First-principles data

| compound | symmetry | functional | result |
|---|---|---|---|
| AgO6PuSr2 | C2/m, No. 12 | r2SCAN | electron effective mass along a direction 13° from [001] 4.7 m_0; effective electron mass at 13° to the a* axis 8.8 m_0; electron effective mass along b 9.0 m_0 |
| As2BaFeO8 | C2, No. 5 | r²SCAN+U | effective electron mass m*e (∥ [101]) 3.4 m_0; electron effective mass along b 22 m_0 |
| CrCuS4Ti | Cm, No. 8 | r2SCAN | electron effective mass along b 0.46 m_0; effective electron mass at 21° to the a* axis 0.68 m_0; electron effective mass along a direction 21° from [001] 6.9 m_0 |
| F3O3V2 | P1, No. 1 | r²SCAN+U | electron effective mass me* (8° off the b-axis) 3.5 m_0; electron m* at 8° relative to the a axis 3.9 m_0; me* (⊥ ab) 29 m_0 |
| Cl6Hg2LiRb | R-3, No. 148 | r²SCAN+rVV10 | ab-plane effective electron mass 0.56 m_0; me*[001] 1.1 m_0 |
| CsMo2O8Tl | P-3m1, No. 164 | r2SCAN | ab-plane effective electron mass 5.9 m_0 |
| Br2O5Sb4 | P2_1/c, No. 14 | r2SCAN | electron m* at 6° relative to the a axis 0.69 m_0; electron effective mass along b 0.80 m_0; me* (6° from c*) 2.5 m_0 |
| AsCd2P3Sn2 | C2, No. 5 | r²SCAN+rVV10 | me* (⊥ bc) 0.060 m_0; electron effective mass along b 0.067 m_0; me*[001] 0.070 m_0 |
| Cl3SU | Imma, No. 74 | r²SCAN+rVV10 | electron mass parallel to the a-axis 19 m_0; electron effective mass along b 34 m_0; me*[001] 49 m_0 |
| Cs2Hg3I8·H2O | Cm, No. 8 | r²SCAN+rVV10 | electron mass 13° off the [101] direction 0.25 m_0; electron mass 11° off the [10−1] direction 0.35 m_0; electron effective mass along b 0.55 m_0 |
| BaCo2O8V2 | R-3, No. 148 | r²SCAN+U | ab-plane effective electron mass 2.8 m_0; me*[001] 10 m_0 |
| F5La3O2 | Pnma, No. 62 | r2SCAN | electron mass parallel to the a-axis 24 m_0 |